DFT results

## O/ZrN(100) with 1.2 O atoms nm⁻² adsorbed on the originally clean surface, surface unit cell of 0.84 nm²
r2SCAN+rVV10 results
remark: a rebuilt layer, which a real surface needn't reach; from a provisional projection
O-Zr ICOHP (avg.), added O attached to 1 Zr: -11.36 eV
mean O-Zr bond order (ICOBI) for added O bonded to 1 Zr: 1.92